Simulation summary

crystal & symmetry & case & theory & remark & result \\
\hline
silanol-terminated alpha-quartz SiO2 (0001) surface, 9.7 OH nm⁻², all geminal & - & etch step (*O)2Si(OH)2 + SF4(g) → (*O)2SiF(OH) + SF3(OH)(g) (SF4 replacing OH), surface area of 1.44 nm² per cell & r2SCAN+rVV10 & - & length of the new Si-F bond in the product 1.58 Å \\
monoclinic ZrO2 & P21/c & Os on Zr's site, net spin 2 μB at charge 0 and 1 μB at charge -1 & HISS & such barriers missed their lab check, and real ones can be far lower & classical capture barrier from the configuration-coordinate curves (electron capture at charge 0) 0.36 eV; Marcus capture barrier (electron capture at charge 0) 0.33 eV \\
amorphous In-Zn-O with In:Zn = 1:5 & - & O atom (bonded to 3 Zn; to 4 Zn without the defect; 1.54 Å from the defect) at interstitial H (charge +1; as a hydroxyl; nearest metals Zn at 2.4 Å, Zn at 2.4 Å, Zn at 2.4 Å, Zn at 2.5 Å and Zn at 2.5 Å) & LAK on r2SCAN geometries & such values missed their lab check; a learned potential made the glass & quadrupole coupling C_Q of ¹⁷O -2.36 MHz \\
nitrogen-on-oxygen substitutional defect in amorphous indium-gallium-zinc oxide (In:Ga:Zn molar ratio of 1:1:4) & - & average over sites & HSE06 & a learned potential made the glass; not checked against measurements, and a related check on crystals missed; the sites that gave a value needn't be typical & reaction energy of filling the O vacancy (negative if favourable) (from ½N2, charge 0 when empty and -1 when filled, Fermi level at the conduction band minimum) 0.39 eV; reaction energy of filling the O vacancy (negative if favourable) (from ½N2, charge +2 when empty and -1 when filled, Fermi level at the conduction band minimum) -0.07 eV \\